{"compound": "Fe4NbZr5", "space_group": "P4/mmm", "method": "r2SCAN+SOC", "m_orb(Nb) for M ∥ c [μB]": -0.014, "orbital moment per Nb atom (M ∥ a) [μB]": -0.009}
{"compound": "PtPd2Co", "space_group": "P4mm", "method": "r2SCAN+SOC", "magnetic anisotropy constant K [MJ/m³]": 3.07, "MCA energy [meV per magnetic atom]": 1.1, "μ₀H_a [T]": 12, "κ (magnetic hardness)": 3.14, "upper limit of the energy product [kJ/m³]": 78}
{"compound": "NiFe5V6", "space_group": "Immm", "method": "r2SCAN+SOC", "magnetic anisotropy constant K [MJ/m³]": 0.038, "MCA energy [meV per magnetic atom]": 0.0030}
{"compound": "CuNiP2O7", "space_group": "C2", "method": "r2SCAN+U", "square root of the per-axis mean-square displacement (MSD) of Cu at 0 K [Å]": 0.048, "square root of the per-axis mean-square displacement (MSD) of Ni at 0 K [Å]": 0.043, "square root of the per-axis mean-square displacement (MSD) of P at 0 K [Å]": 0.039, "square root of the per-axis mean-square displacement (MSD) of O at 0 K [Å]": 0.058}
{"compound": "Rh3Mn", "space_group": "Cmmm", "method": "r2SCAN+SOC", "magnetic anisotropy constant K [MJ/m³]": 0.081, "MCA energy [meV per magnetic atom]": 0.028}
{"compound": "LiAsO3", "space_group": "C2/c", "system": "at 300 K", "method": "r2SCAN", "median group speed of heat-carrying modes in the direction of best heat conduction [km/s]": 2.6, "median heat-carrier lifetime in the most thermally conductive direction [ps]": 2.7}
{"compound": "NiTa2Se7", "space_group": "C2/m", "system": "holes in the valence band", "method": "r2SCAN+SOC", "remark": "The undoped crystal's own electrons and holes change the coefficient by 10 μV/K or more up to 10²⁰ per cm³ at 300 K, up to 10²¹ at 600 K and up to 10²¹ at 900 K, and the second set's often at heavier doping and lower temperature too. Those values, of which some even have their sign reversed, hang on the overlap, and on giving electrons and holes the same relaxation time. r2SCAN can close a real gap. HSE06 gives these bands no gap", "S (600 K, doping 1e+18 cm⁻³) [μV K⁻¹]": 2, "S (600 K, doping 1e+19 cm⁻³) [μV K⁻¹]": 3, "S (600 K, doping 1e+20 cm⁻³) [μV K⁻¹]": 7}
{"compound": "Al3AuY3Ge2", "space_group": "P-62m", "method": "r2SCAN", "electric field gradient asymmetry η at the yttrium nucleus": 0.22, "electric field gradient V_zz at Au [×10²¹ V/m²]": -7.65, "electric field gradient asymmetry η at the gold nucleus": 0.00, "magnitude of C_Q(Au) [MHz]": 101, "highest zero-field quadrupole resonance frequency of the Au nuclei [MHz]": 50.6}
{"compound": "Y2PdAu", "space_group": "Amm2", "method": "r2SCAN", "electric field gradient V_zz at Au [×10²¹ V/m²]": -18.9, "electric field gradient asymmetry η at the gold nucleus": 0.59}
{"compound": "Au2MnCr", "space_group": "I-4m2", "method": "r2SCAN+SOC", "m_orb(Mn) for M ∥ c [μB]": 0.001, "orbital moment per Cr atom (M ∥ a) [μB]": -0.017, "orbital moment per Mn atom (M ∥ a) [μB]": 0.005}
{"compound": "Ga7Au3La", "space_group": "R-3c", "method": "r2SCAN", "electric field gradient V_zz at Au [×10²¹ V/m²]": -8.84, "electric field gradient asymmetry η at the gold nucleus": 0.24}
{"compound": "Ga9Pd2Sr3", "space_group": "Immm", "method": "r2SCAN", "K_0 [GPa]": 51}
{"compound": "Al2Au2AgSr", "space_group": "P-3m1", "method": "r2SCAN", "electric field gradient V_zz at Au [×10²¹ V/m²]": 5.42, "electric field gradient asymmetry η at the gold nucleus": 0.00, "magnitude of C_Q(Au) [MHz]": 71.7, "highest zero-field quadrupole resonance frequency of the Au nuclei [MHz]": 35.9}
{"compound": "Sr2CuZn2P3", "space_group": "P63/mmc", "system": "electrons", "method": "r2SCAN+SOC", "remark": "The undoped crystal's own electrons and holes change the coefficient by 10 μV/K or more up to 10¹⁹ per cm³ at 600 K and up to 10²⁰ at 900 K, and the second set's often at heavier doping and lower temperature too. Those values, of which some even have their sign reversed, hang on the gap, and on giving electrons and holes the same relaxation time. r2SCAN usually makes a gap too narrow. HSE06 gives these bands a gap of 0.81 eV", "(PF/τ)_max (300 K, abs(S) ≥ 100 μV/K) [×10¹⁰ W/(m K² s)]": 16}
{"compound": "PuAgCs2Cl6", "space_group": "Fm-3m", "method": "r2SCAN+rVV10 shifted to the HSE06 gap", "photovoltaic efficiency limit of a 0.5 μm film from direct optical transitions [%]": 0.6}
{"compound": "HgPdIr2O6", "space_group": "Cmmm", "method": "r2SCAN", "electric field gradient V_zz at Hg [×10²¹ V/m²]": 12.8, "electric field gradient asymmetry η at the mercury nucleus": 0.55, "magnitude of C_Q(Hg) [MHz]": 120, "highest zero-field quadrupole resonance frequency of the Hg nuclei [MHz]": 62.9, "electric field gradient V_zz at Ir [×10²¹ V/m²]": 10.7, "electric field gradient asymmetry η at the iridium nucleus": 0.45}